Simulation summary

formula; space group; functional; result
Rb2YOsO6; Fm-3m, No. 225; r2SCAN; "ε″ (interband, 0.5 eV) 17; ε″ (interband, 0.75 eV) 2.1; ε″ (interband, 1 eV) 0.21; ε″ (interband, 1.25 eV) 0.02; ε″ (interband, 1.5 eV) 0.01; ε″ (interband, 2 eV) 0.36"
Mg8RhZn2; C2/m, No. 12; r2SCAN; "ε″ (interband, 3 eV) 8.7; ε″ (interband, 5 eV) 2.2"
Ni6ZnB2; Immm, No. 71; r2SCAN; "ε″ (interband, 0.5 eV) 125; ε″ (interband, 0.75 eV) 69; ε″ (interband, 1 eV) 50; ε″ (interband, 1.25 eV) 40; ε″ (interband, 1.5 eV) 29; ε″ (interband, 2 eV) 21"
Pd6CuIn5; Immm, No. 71; r2SCAN; "ε″ (interband, 3 eV) 8.6; ε″ (interband, 5 eV) 6.9"
ScMnRhPt; F-43m, No. 216; r2SCAN; "ε″ (interband, 0.5 eV) 86; ε″ (interband, 0.75 eV) 61; ε″ (interband, 1 eV) 36; ε″ (interband, 1.25 eV) 23; ε″ (interband, 1.5 eV) 21; ε″ (interband, 2 eV) 12"
ordered Hf1.5Zr0.5Mn; P4/mmm, No. 123; r2SCAN; "ε″ (interband, 3 eV) 12; ε″ (interband, 5 eV) 8.8"
MgPdGa6; C2/m; r2SCAN; "ε″ (interband, 3 eV) 12; ε″ (interband, 5 eV) 3.8"
BaIn8; I4/mmm, No. 139; r2SCAN; "ε″ (interband, 3 eV) 8.2; ε″ (interband, 5 eV) 2.0"
Sn3SeS3; Cmcm; r²SCAN+rVV10; "ε″ (interband, 0.5 eV) 28; ε″ (interband, 0.75 eV) 13; ε″ (interband, 1 eV) 6.2; ε″ (interband, 1.25 eV) 5.8; ε″ (interband, 1.5 eV) 6.0; ε″ (interband, 2 eV) 8.4"
Ca2NiCuP2; P-6m2; r2SCAN; "ε″ (interband, 0.5 eV) 12; ε″ (interband, 0.75 eV) 21; ε″ (interband, 1 eV) 10; ε″ (interband, 1.25 eV) 8.1; ε″ (interband, 1.5 eV) 6.5; ε″ (interband, 2 eV) 8.5"
Fe12As5; R32, No. 155; r2SCAN; "ε″ (interband, 3 eV) 14; ε″ (interband, 5 eV) 9.1"
La2Pt4SnSi3; P-4m2; r2SCAN; "ε″ (interband, 3 eV) 7.9; ε″ (interband, 5 eV) 8.1"
MgTi3N; Pm-3m, No. 221; r2SCAN; "ε″ (interband, 0.5 eV) 24; ε″ (interband, 0.75 eV) 27; ε″ (interband, 1 eV) 29; ε″ (interband, 1.25 eV) 31; ε″ (interband, 1.5 eV) 25; ε″ (interband, 2 eV) 25"
Ag4Al5; Cm, No. 8; r2SCAN; "ε″ (interband, 0.5 eV) 123; ε″ (interband, 0.75 eV) 82; ε″ (interband, 1 eV) 58; ε″ (interband, 1.25 eV) 46; ε″ (interband, 1.5 eV) 37; ε″ (interband, 2 eV) 26"
ordered Pd3Ga0.5Al0.5; Cmmm, No. 65; r2SCAN; "ε″ (interband, 3 eV) 12; ε″ (interband, 5 eV) 6.6"
ordered Mg1.5Zn0.5Ga; Ibam, No. 72; r2SCAN; "ε″ (interband, 0.5 eV) 44; ε″ (interband, 0.75 eV) 36; ε″ (interband, 1 eV) 32; ε″ (interband, 1.25 eV) 20; ε″ (interband, 1.5 eV) 18; ε″ (interband, 2 eV) 53"
ScAuGe; P63mc, No. 186; r2SCAN; "ε″ (interband, 0.5 eV) 13; ε″ (interband, 0.75 eV) 19; ε″ (interband, 1 eV) 17; ε″ (interband, 1.25 eV) 18; ε″ (interband, 1.5 eV) 21; ε″ (interband, 2 eV) 24"
Sc3Pd2Ga3; P-62m; r2SCAN; "ε″ (interband, 3 eV) 13; ε″ (interband, 5 eV) 7.6"
Sr2Pd2Zn3; C2/m, No. 12; r2SCAN; "ε″ (interband, 3 eV) 7.5; ε″ (interband, 5 eV) 3.8"
Sc4IrAg3; R-3m, No. 166; r2SCAN; "ε″ (interband, 0.5 eV) 75; ε″ (interband, 0.75 eV) 34; ε″ (interband, 1 eV) 17; ε″ (interband, 1.25 eV) 13; ε″ (interband, 1.5 eV) 10; ε″ (interband, 2 eV) 8.9"
YAg; Pm-3m, No. 221; r2SCAN; "ε″ (interband, 0.5 eV) 55; ε″ (interband, 0.75 eV) 53; ε″ (interband, 1 eV) 22; ε″ (interband, 1.25 eV) 9.1; ε″ (interband, 1.5 eV) 6.2; ε″ (interband, 2 eV) 5.9"
PdPt4Ag4; I4/mmm, No. 139; r2SCAN; "ε″ (interband, 0.5 eV) 73; ε″ (interband, 0.75 eV) 41; ε″ (interband, 1 eV) 33; ε″ (interband, 1.25 eV) 29; ε″ (interband, 1.5 eV) 25; ε″ (interband, 2 eV) 18"
BaYPt2; P4/mmm, No. 123; r2SCAN; "ε″ (interband, 3 eV) 12; ε″ (interband, 5 eV) 7.9"
AgGe2TeSe2; Cmc21, No. 36; r²SCAN+rVV10; "ε″ (interband, 0.5 eV) 17; ε″ (interband, 0.75 eV) 9.4; ε″ (interband, 1 eV) 8.9; ε″ (interband, 1.25 eV) 7.5; ε″ (interband, 1.5 eV) 5.2; ε″ (interband, 2 eV) 1.9"
alpha-WB; I41/amd; r2SCAN; "ε″ (interband, 0.5 eV) 80; ε″ (interband, 0.75 eV) 59; ε″ (interband, 1 eV) 42; ε″ (interband, 1.25 eV) 44; ε″ (interband, 1.5 eV) 33; ε″ (interband, 2 eV) 30"
CaPt2Al3; C2/m, No. 12; r2SCAN; "ε″ (interband, 0.5 eV) 87; ε″ (interband, 0.75 eV) 69; ε″ (interband, 1 eV) 48; ε″ (interband, 1.25 eV) 36; ε″ (interband, 1.5 eV) 22; ε″ (interband, 2 eV) 12"
Mg8Ga2Al; Immm, No. 71; r2SCAN; "ε″ (interband, 0.5 eV) 52; ε″ (interband, 0.75 eV) 41; ε″ (interband, 1 eV) 44; ε″ (interband, 1.25 eV) 38; ε″ (interband, 1.5 eV) 58; ε″ (interband, 2 eV) 38"
Mg3AuZn2; Cmmm; r2SCAN; "ε″ (interband, 0.5 eV) 76; ε″ (interband, 0.75 eV) 54; ε″ (interband, 1 eV) 63; ε″ (interband, 1.25 eV) 55; ε″ (interband, 1.5 eV) 29; ε″ (interband, 2 eV) 9.9"
LaAu3Ga2; C2/m, No. 12; r2SCAN; "ε″ (interband, 0.5 eV) 100; ε″ (interband, 0.75 eV) 60; ε″ (interband, 1 eV) 37; ε″ (interband, 1.25 eV) 28; ε″ (interband, 1.5 eV) 22; ε″ (interband, 2 eV) 15"
BaPd2GaAl2; Cmcm, No. 63; r2SCAN; "ε″ (interband, 3 eV) 11; ε″ (interband, 5 eV) 6.1"
Ca3Mg7Cu4; C2/m, No. 12; r2SCAN; "ε″ (interband, 3 eV) 4.3; ε″ (interband, 5 eV) 2.5"
Pd7Bi2Te2; C2/m; r2SCAN; "ε″ (interband, 3 eV) 12; ε″ (interband, 5 eV) 6.7"